Computed values

CCr₂Si₂Zr₂ [C2/m, No. 12] was studied in r2SCAN, where its net spin moment equals 0.00 μB/atom.

Cu₂Ga₂Mg₇ [C2/m, No. 12] was studied in r2SCAN, where its resistivity–mean free path product along the worst axis equals 16.8 ×10⁻¹⁶ Ω m².

Within r2SCAN, Pb3Ga10GeO20 [C2/m] is found to have a shear modulus of 49.8 GPa, a modulus of elasticity in tension of 130 GPa, a Poisson ratio (ν) of 0.31, a mass density of 6.42 g cm⁻³, a bulk modulus of 111 GPa and a universal elastic anisotropy (A_U) of 0.35.

Within r2SCAN, Ba8Ni2Au [C2/m] is found to have an elastic constant C44 of 8.6 GPa, an elastic constant C55 of 4.8 GPa, an elastic constant C66 of 8.9 GPa, an elastic constant C15 of -3.6 GPa, an elastic constant C25 of 1.3 GPa and an elastic constant C35 of -0.4 GPa.